First-principles data

HSE06 on r2SCAN+rVV10 geometries predicts that rock salt AlN with Ca on 18.8% of the cation sites and compensating vacancies on 6.25% of the N sites (stress-free, one quasi-random Al39Ca9N45 cell) (remark: the same calculation in r2SCAN+rVV10 missed its lab check) has an energy relative to the wurtzite-type (B4) structure of 265.4 meV per formula unit.

PBEsol ΔSCF on r2SCAN+rVV10 geometries predicts that an N atom (in C4H13N2OTi; bonded to 2 C and Ti; one of 2 alike) of the adsorbed product of the step O-Ti(NMe2)3* + H2O → O-Ti(NMe2)2(OH)* + HNMe2 (earlier: Ti(NMe2)4 binds at O-H and loses NMe2 as HNMe2) on hydroxylated anatase TiO2(001) slab with 4.7 terminally bound OH per nm² of surface (surface concentration Γ = 0.78 nm⁻²) (remark: not checked against measurements; the real surface's full reconstruction is left out; the product may have lower forms) has a N 1s binding energy shift relative to N bonded to 2 C and Ti in gas-phase TDMAT of 0.06 eV.

ωB97M-V//ωB97X-D3(BJ) predicts that the gas-phase F-loss channel [WF5(SH)]⁺ → [WF4(SH)]⁺ + F (remark: not checked against measurements) has a 0 K dissociation energy of 3.02 eV.

ωB97X-D3(BJ) predicts that an intermediate in the gas-phase exchange of ligands between NbF5 and AlCl3 to give NbClF4 and AlCl2F (on the singlet surface, new bonds made with the old ones still present) has a ΔS(298 K, 1 bar) relative to separated reactants of -163.9 J/(mol K) and a Hirshfeld fragment charge (first reactant) of 0.06 e.

r2SCAN with semicore states predicts that an O atom (bonded to 3 In and 1 Ga at 1.89 to 2.31 Å) in a-InGaZnO4 model prepared by cooling at 3 K/ps (pristine, quenched model 5) (remark: such values missed their lab check; a learned potential made the glass) has a C_Q (e²qQ/h) of ¹⁷O of 2.95 MHz.

RPBE//r2SCAN+rVV10 gives the reaction Ni* + Cl* + H(Me2amd)(g) → Ni(Me2amd)* + HCl(g) (Me2amd = N,N'-dimethylacetamidinate) at a top Ni atom (originally bonded to 5 Cl) on (10-14) facet of NiCl2 (1.44 nm^2 surface supercell) (remark: not checked against measurements) a reaction energy of the ligand's uptake of 0.66 eV.

LAK on r2SCAN geometries predicts that an H atom (neighbours Zn at 1.73 Å (which has 4 O), In at 1.87 Å (5 O); nearest O at 2.36 and 2.39 Å) at interstitial H (charge 0; as H on metal; nearest metals Zn at 1.7 Å, In at 1.9 Å, In at 2.8 Å, Zn at 2.9 Å and Zn at 3.0 Å) in amorphous 3:1:2 indium-gallium-zinc oxide (remark: a learned potential made the glass; the structure isn't a minimum in HSE06; this form is never the stable one in HSE06) has a one-third of the trace of the ¹H hyperfine tensor of 341 MHz, a ¹H HFCC (smallest-magnitude principal component) of 339 MHz, an intermediate-magnitude principal value of the ¹H hyperfine tensor of 341 MHz and a largest-magnitude principal value of the ¹H hyperfine tensor of 344 MHz.

ωB97M-V//ωB97X-D3(BJ) predicts that gaseous SnS (name: tin monosulfide) has a Sn 5p character of the excess-electron orbital in the relaxed anion of 78 %, a S 3p character of the excess-electron orbital in the relaxed anion of 19 % and an rms radius of the anion orbital holding the extra electron after geometry relaxation of 2.3 Å.

rev-vdW-DF2 gives an ordered monolayer of the alcohol C18H38O (R-OH → RO* + H*, R = octadecyl, H* on a surface anion) on bare monoclinic HfO2(-111) (2.29 molecules per nm², 1 per cell) a number of gauche torsions along the tails, N_g of 0 per cell, an average number of bonds formed with the substrate of 1 per molecule and an O(molecule)–Hf(surface) bond length of 2.02 Å.

HSE06 on r2SCAN geometries predicts that InAs (F-43m) with Cd on 3.7% of the In sites (6.6×10²⁰ cm⁻³) (periodic array of neutral dopants, at the undoped r2SCAN+rVV10 lattice, no spin-orbit coupling) (remark: not checked against measurements) has a free-hole count per dopant of 1 and a calculated E_C − E_V of the undoped host of 0.394 eV.

scalar-relativistic r2SCAN predicts that a neutral H atom interacting with a neutral Al atom in vacuum (lowest-lying state found, rV(r)/(Z_1Z_2) in atomic units) (remark: not checked against measurements) has a screening function at r = 0.05 Å of 0.732, a screening function at r = 0.07 Å of 0.661, a screening function at r = 0.1 Å of 0.573, a screening function at r = 0.125 Å of 0.509, a screening function at r = 0.15 Å of 0.452 and a screening function at r = 0.2 Å of 0.358.

HSE06 ΔSCF on r2SCAN+rVV10 geometries predicts that an O atom (in Cl3H3HfO4Ta; bonded to H and Ta) of the adsorbed product of the step Ta-O-H* + HfCl4 → Ta-O-HfCl3* + HCl (earlier: TaCl5 binds at O-H and loses Cl as HCl, then H2O replaces the grafted group's Cl with OH, releasing HCl (four times)) on silanol-terminated SiO2 (α-cristobalite, (101) face) with 4.9 single ≡Si–OH sites per nm² (surface concentration Γ = 0.61 nm⁻²) (remark: its lab check passed, but had no case like this; the product may have lower forms) has an E_B(O 1s) (adsorbate-free surface E_vac = 0, calibrated to one experimental line) of 538.55 eV and an O 1s binding energy shift relative to the substrate peak of 0.60 eV.

DFT (LDA) gives polar o-HfO2 with 50% of the cations replaced by Zr (unstressed, one Hf16Zr16O64 special quasi-random structure, single-domain, long axis labelled 1, positive 3 along the polarization relative to the fluorite parent phase) (remark: not checked against measurements) a second-order elastic constant C44 of 92 GPa, a second-order elastic constant C55 of 98 GPa and a second-order elastic constant C66 of 138 GPa.

HSE06 ΔSCF on r2SCAN+rVV10 geometries predicts that an I atom (bonded to Si; accepting 2 H bonds from O; one of 2 alike) of intact adsorbed SiH2I2 on hydroxyl-covered (0001) face of alpha-Al2O3 bearing 15.3 bridged OH groups per square nanometre (surface concentration Γ = 0.73 nm⁻²) (remark: its lab check passed, but had no case like this) has an E_B(I 3d5/2) (adsorbate-free surface E_vac = 0, calibrated to one experimental line) of 623.24 eV.

optB88-vdW//PBE0-D3(BJ) gives the gas-phase reaction Cu(hfac)(cod) → Cu(hfac) + cod (cod: 1,5-cyclooctadiene, hfac: hexafluoroacetylacetonate) (remark: not checked against measurements) a ΔH_r(T = 298 K) of 193.7 kJ/mol.

B3LYP-D4/C-PCM gives the third transition state in the aqueous cleavage of the Si-N bond of Si(NH2)3-NHSi(OH)3 (a cluster model of silicon nitride) by F⁻ (3 further explicit waters, etchant at 1 mol/L, associative path; at this point: H transfer) a r(Si–N_leaving) of 1.820 Å and an imaginary-mode frequency ν_i (magnitude) of 802 1/cm.

HSE06 on r2SCAN geometries predicts that an O vacancy (charge +1; the missing O was bonded to 3 Ga; nearest metals Ga at 1.7 Å, Ga at 2.5 Å, Ga at 2.6 Å, Ga at 3.6 Å and Ga at 3.6 Å) in amorphous Ga2O3 (remark: not checked against measurements; a learned potential made the glass; this form is never the stable one in HSE06) has a standard deviation of the full EPR spectrum due to In, Ga and H hyperfine splittings of 179.6 mT, a standard deviation of the complete electron paramagnetic resonance line shape from hyperfine coupling to all indium, gallium and hydrogen nuclei but the single largest contributor of 4.3 mT and a fractional spin participation ratio in a supercell of approximately 180 atoms of 0.015.

r2SCAN+rVV10 gives GaN (wurtzite), Yb content 25% of cation sites (cell and ions relaxed to zero stress, one Ga36Yb12N48 SQS cell, single ferroelectric domain) (remark: not checked against measurements) a second-order elastic constant C11 of 275 GPa, a second-order elastic constant C12 of 136 GPa, a second-order elastic constant C13 of 119 GPa, a second-order elastic constant C33 of 255 GPa and a second-order elastic constant C44 of 75 GPa.

ωB97M-V/SMD//B3LYP-D4 predicts that HF2⁻ attack on a Ga(OH)2(H2O)-PH2 cluster representing GaP with Ga–P bond rupture in aqueous medium (microsolvated by 3 extra waters, 1 mol/L etchant, metal binds the entering ligand first) (remark: this method missed its lab check; the change with temperature is unreliable; the metal has fewer neighbors than in many solids, so may react far more easily than its film; the metal may hold too few waters; ωB97M-V's barriers on metals are below measured ones) has a largest free energy barrier at 80 °C measured from the reactants or any preceding on- or off-pathway minimum of 80.7 kJ/mol and a decadic logarithm of the Eyring–Polanyi rate per bond in s⁻¹ at 80 °C with etchant at 1 mol dm⁻³ of 0.9.

r2SCAN+rVV10 predicts that TiO2 in the rutile structure ((111) film strained 25% of the way to the lattice of SnO2, space group C2, the ideal rutile cell's axes a ≤ b) (remark: this method missed its lab check; its symmetry isn't settled; r2SCAN+rVV10 missed a lab check of how strain shifts anatase's soft mode; undoped rutile TiO2 comes out much too soft) has a soft-mode frequency along the a axis of 71 1/cm, a soft-mode wavenumber along b of 71 1/cm, a polar soft-mode frequency ω_SM along c of 71 1/cm, a soft-mode fraction of the ionic dielectric constant along a of 0.27, a Δε_soft/ε_ion along b of 0.27 and a fraction of the c-axis ionic permittivity due to the soft mode of 0.32.

HSE06 + Boltzmann transport with a constant mean free path predicts that LaFe4P12 (Im-3) (r2SCAN structure) (remark: not checked against measurements) has a transverse ordinary magnetoresistance Δρ/ρ_0 (three-axis mean, B × mean free path = 100 T·nm) of 0.53 %, a transverse ordinary magnetoresistance Δρ/ρ_0 (three-axis mean, B × mean free path = 1000 T·nm) of 23 %, a longitudinal orbital magnetoresistance Δρ/ρ at Bℓ = 100 T nm, averaged over three axes of 0.44 % and a longitudinal orbital magnetoresistance Δρ/ρ at Bℓ = 1000 T nm, averaged over three axes of 19 %.

PBEsol ΔSCF on r2SCAN+rVV10 geometries predicts that a C atom (bonded to O and Mo, and to Ni of the surface) of intact adsorbed Mo(CO)6 on clean NiSi(010) slab (Miller indices referred to the Pnma cell with b shortest) (surface concentration Γ = 0.89 nm⁻²) (remark: its lab check passed, but had no case like this; the thin slab distorts; the surface is metastable, as it has a lower form; at best metastable, as a reacted form is lower; a bond of the surface opens) has a C 1s BE (vs. E_F, one-point calibration to experiment) of 285.48 eV.

r2SCAN+rVV10//rev-vdW-DF2 predicts that dissociation of adsorbed CHNH into HCN* and H* on Al-terminated RuAl(100) (remark: the same calculation in rev-vdW-DF2 missed its lab check; a much lower path may exist) has an activation energy (E_a) relative to the adsorbed reactant state of 1.79 eV.

DD-PBE0 on r2SCAN+rVV10 geometries predicts that rutile-type TiO2 with 1 Be on the Ti sublattice and 2 F on the O sublattice per 16-formula-unit cell (stress-free P1 structure, lowest-energy arrangement identified) (remark: not checked against measurements; the rutile cell is partly reconstructed; the rutile cell can't hold a distortion that may lower it) has a calculated band gap E_g of 3.2 eV.